Calculated properties

formula, space group, system, theory, remark, CBM effective mass [m_e]
ZrPtSSe3, -, sheet, PBE, -, 0.60
SrPbHf2O6, Fm-3m, -, SCAN, -, 0.37
Tl2SiBrI5, I4mm, -, r2SCAN, -, 0.23
SnTi2O6, C222, -, r2SCAN, -, 1.59
Cu3In2AlO6, C2/m, "+4.5% biaxial strain in the (010) plane, other dimensions held", PBEsol, doubtful: the gap is so narrow that the bands may be inverted, 0.46
Mo2Se3Te, P3m1, (0001) plane strained biaxially by +2.4%, PBE, -, 0.70
Sr2ScNbO6, P4/mmm, -, LDA, -, 0.41
Zr3Si3N8, Pm, on the lattice of Ge3Si3N8, PBE, doubtful, 0.96
SnSiO4, Cc, -, r2SCAN, -, 0.53
Sr2ZrTiO6, Pmm2, fixed Ba2ZrTiO6 cell, PBE, -, 0.83
Ga2AlN3, P3m1, -, PBEsol, -, 0.20
BaCaHf2O6, Fm-3m, -, PBEsol, -, 0.48
HfZr3O8, Amm2, -2% biaxial strain in the (001) plane, vdW-DF-cx, -, 0.88
SrSn6N8, Imm2, -, GLLB-SC, -, 0.53
Pb3SnTi2O9, P4/mmm, -, PBE+U, -, 0.94
NaTlSb2S4, C2/m, -, PBEsol, doubtful: the gap is so narrow that the bands may be inverted, 0.20